| Crystal | Space group | Case | Functional | Remark | Result |
|---|---|---|---|---|---|
| CrV3P4 | Pm, #6 | (001) plane strained biaxially by -1% | DFT-HSE06 | - | total energy per atom referenced to zero strain 2.556 meV per atom; average in-plane normal stress (+ tensile, − compressive) -3.226 GPa |
| YDS (Y2Si2O7) | P2_1/m, #11 | (001) plane strained biaxially by -2% | PET-OMat-S+D3(BJ) (machine-learned potential) | - | total energy per atom referenced to zero strain 7.470 meV per atom; average in-plane normal stress (+ tensile, − compressive) -4.742 GPa |
| Sn6GeSi5 | P3m1, #156 | (11-20) plane strained biaxially by +0.75% | DFT-PBEsol | - | total energy per atom referenced to zero strain 0.544 meV per atom; average in-plane normal stress (+ tensile, − compressive) 0.719 GPa |
| BaSrY2O5 | P-1, #2 | (001) plane strained biaxially by -1.5% | DFT-r2SCAN | - | total energy per atom referenced to zero strain 4.021 meV per atom; average in-plane normal stress (+ tensile, − compressive) -2.465 GPa |
| titanium (Ti) | P6/mmm, #191 | [11-20], [1-100] shear strain component = +2.4% | GFN1-xTB (tight binding) | - | total energy per atom referenced to zero strain 1.800 meV per atom; shear stress 1.296 GPa |
| Fe3Ni2 | P4/mmm, #123 | uniaxially strained by +0.8% along [100] | EAM (force field) | - | total energy per atom referenced to zero strain 0.245 meV per atom; stress along the uniaxial loading direction (positive for tension) 0.950 GPa |
| Ti2SnPtS8 | P2/m | -0.5% biaxial strain in the (001) plane | r2SCAN+D3(BJ) | - | total energy per atom referenced to zero strain 0.574 meV per atom; average in-plane normal stress (+ tensile, − compressive) -0.829 GPa |
| metallic rhodium (Rh) | - | (110) plane strained biaxially by +1% | GFN1-xTB (tight binding) | - | total energy per atom referenced to zero strain 3.592 meV per atom; average in-plane normal stress (+ tensile, − compressive) 3.145 GPa |
| Chevrel-phase Mo3Te4 | - | (11-20) plane strained biaxially by -0.8% | DFT-PBEsol | - | total energy per atom referenced to zero strain 0.535 meV per atom; average in-plane normal stress (+ tensile, − compressive) -0.506 GPa |
| Ba4Ta2O9 | P63/m | -2.4% uniaxial strain along [1-100] | SevenNet-l3i5 (machine-learned potential) | - | total energy per atom referenced to zero strain 3.209 meV per atom; stress along the uniaxial loading direction (positive for tension) -2.311 GPa |
| open-framework silicon (Si24) | - | [010], [100] shear strain component = +3.38% | Stillinger-Weber (force field) | - | total energy per atom referenced to zero strain 2.962 meV per atom; shear stress 1.259 GPa |
| Ni6SiGe | R-3m, #166 | uniaxially strained by +1.5% along [0001] | MACE-MPA-0 (machine-learned potential) | - | total energy per atom referenced to zero strain 2.173 meV per atom; stress along the uniaxial loading direction (positive for tension) 4.141 GPa |
| beta-indium monoselenide | P6_3/mmc, #194 | uniaxially strained by -1% along [0001] | r2SCAN+D3(BJ) | - | total energy per atom referenced to zero strain 0.293 meV per atom; stress along the uniaxial loading direction (positive for tension) -0.325 GPa |
| wurtzite germanium carbide | P6_3mc, #186 | (0001) plane strained biaxially by -0.75% | GFN1-xTB (tight binding) | - | total energy per atom referenced to zero strain 1.747 meV per atom; average in-plane normal stress (+ tensile, − compressive) -3.030 GPa |
| Zr2InN | P63/mmc | +1% uniaxial strain along [0001], other dimensions held | CHGNet 0.3.0 (machine-learned potential) | - | total energy per atom referenced to zero strain 0.535 meV per atom; stress along the uniaxial loading direction (positive for tension) 0.928 GPa |
| Mg2SnSe4 | Fd-3m, #227 | (001) plane strained biaxially by +1.6% | DFT-PBEsol | - | total energy per atom referenced to zero strain 2.087 meV per atom; average in-plane normal stress (+ tensile, − compressive) 0.896 GPa |
| MnGaGe | P4/nmm, #129 | (001) plane strained biaxially by +1% | SevenNet-l3i5 (machine-learned potential) | - | total energy per atom referenced to zero strain 1.328 meV per atom; average in-plane normal stress (+ tensile, − compressive) 1.354 GPa |
| SrZnBiF | P4/nmm, #129 | (001) plane strained biaxially by +0.5% | N12 | - | total energy per atom referenced to zero strain 0.198 meV per atom; average in-plane normal stress (+ tensile, − compressive) 0.409 GPa |
| InAlS2Se | Cmc2_1, #36 | (010) plane strained biaxially by -1.5% | rev-vdW-DF2 | - | total energy per atom referenced to zero strain 4.041 meV per atom; average in-plane normal stress (+ tensile, − compressive) -1.812 GPa |
| SiGe5N8 | Pm, #6 | [001], [010] shear strain component = +3.6% | MACE-MPA-0 (machine-learned potential) | - | total energy per atom referenced to zero strain 3.369 meV per atom; shear stress 2.419 GPa |
| PtSn4 | Ccce, #68 | [010], [001] shear strain component = +1.5% | PET-OMat-S (machine-learned potential) | - | total energy per atom referenced to zero strain 0.367 meV per atom; shear stress 0.306 GPa |
| FeNi5 | Cmmm | +3% uniaxial strain along [001] | EAM (force field) | - | total energy per atom referenced to zero strain 3.606 meV per atom; stress along the uniaxial loading direction (positive for tension) 3.643 GPa |
| Ru3Ni3Ge2Si2 | Cm, #8 | (010) plane strained biaxially by -0.5% | SevenNet-l3i5 (machine-learned potential) | - | total energy per atom referenced to zero strain 0.274 meV per atom; average in-plane normal stress (+ tensile, − compressive) -0.628 GPa |
| ZrTi3O8 | Pm, #6 | uniaxially strained by -2.4% along [010] | rigid-ion Morse (force field) | - | total energy per atom referenced to zero strain 6.838 meV per atom; stress along the uniaxial loading direction (positive for tension) -7.708 GPa |
| Cd7BeS6Se2 | P3m1 | +2% biaxial strain in the (11-20) plane, other dimensions held | DFT-r2SCAN | doubtful: two programs disagree under PBEsol | total energy per atom referenced to zero strain 7.390 meV per atom |
| antiperovskite Ba3SnO | Pm-3m | +3.6% biaxial strain in the (110) plane, other dimensions held | MACE-MPA-0 (machine-learned potential) | - | total energy per atom referenced to zero strain 22.77 meV per atom; average in-plane normal stress (+ tensile, − compressive) 2.765 GPa |
| Ti4CuAl | P4/mmm, #123 | (110) plane strained biaxially by +1.5% | MACE-MPA-0 (machine-learned potential) | - | total energy per atom referenced to zero strain 2.409 meV per atom; average in-plane normal stress (+ tensile, − compressive) 1.538 GPa |
| ZrPt2S6 | C2/m | -1% uniaxial strain along [010] | r2SCAN+D3(BJ) | - | total energy per atom referenced to zero strain 1.075 meV per atom; stress along the uniaxial loading direction (positive for tension) -1.684 GPa |
| Na3PuO4 | Fmmm | +1.2% biaxial strain in the (001) plane | PET-OMat-S (machine-learned potential) | - | total energy per atom referenced to zero strain 1.419 meV per atom; average in-plane normal stress (+ tensile, − compressive) 1.413 GPa |
| neon (Ne) | Im-3m, #229 | (001) plane strained biaxially by +1% | DFT (LDA) | - | total energy per atom referenced to zero strain 0.052 meV per atom; average in-plane normal stress (+ tensile, − compressive) -0.052 GPa |
| Li2TlGaSe4 | I-42m, #121 | [001], [110] shear strain component = +4.5% | PET-MAD-S 1.6 (machine-learned potential) | - | total energy per atom referenced to zero strain 3.066 meV per atom; shear stress 0.892 GPa |
| AgCd2AlSe4 | Cm, #8 | uniaxially strained by +3% along [100] | DFT-PBEsol | - | total energy per atom referenced to zero strain 3.007 meV per atom; stress along the uniaxial loading direction (positive for tension) 1.304 GPa |